Simulation summary

Q: What does r²SCAN+U give for triclinic La3Bi5O12 (lanthanum bismuth oxide) (P-1)?
A: The calculated energy gap is 2.23 eV.

Q: What does DFT-r2SCAN give for orthorhombic MgBe3TeSe3 (Pmn21)?
A: The calculated energy gap is 3.31 eV.

Task: estimate the DFT-HSE06 result for rhombohedral Y2Al2C3 (yttrium aluminum carbide) (R-3m).
Answer: calculated energy gap 0.00 eV

Task: estimate the DFT-HSE06 result for monoclinic MgSi2O5 (P2/c).
Answer: calculated energy gap 6.86 eV